First-principles data

formula, symmetry, theory, onset of strong absorption (10 per μm) [eV], reflectance at 589 nm [%], refractive index at 589 nm, extinction coefficient at 589 nm, refractive index at 193 nm, extinction coefficient at 193 nm
Ca3MgO12, No. 5, DFT-PBEsol, 3.473, 10.73, 1.974, 0.000, 2.163, 0.453
La2PbZrO6, No. 146, DFT-PBEsol, 3.243, 18.31, 2.496, 0.000, 2.110, 1.519